DFT results

Task: estimate the r2SCAN+rVV10 result for the 197Au Mössbauer spectrum of SrAuBi2 [Cmcm].
Answer: electric quadrupole splitting at the gold nucleus 1.49 mm/s, electric field gradient (EFG) Vzz at gold nuclei 14.0 ×10²¹ V/m² and η of the EFG at Au 0.02

Q: What does r2SCAN+rVV10 give for Fr2HgPoS [P2_1/m]?
A: The electric field gradient (EFG) Vzz at mercury nuclei is 55.0 ×10²¹ V/m², the η of the EFG at Hg is 0.57, the magnitude of CQ(Hg) is 515 MHz and the highest-frequency Hg NQR line is 271 MHz.

Task: estimate the r2SCAN + SOC result for FeTa2S4 [P-3m1].
Answer: anisotropy constant K 1.46 MJ/m³ and magnetocrystalline energy 1.1 meV per magnetic atom

Task: estimate the r2SCAN result for La3Pt2Au4 [C2/m].
Answer: electric field gradient (EFG) Vzz at platinum nuclei 31.0 ×10²¹ V/m² and η of the EFG at Pt 0.91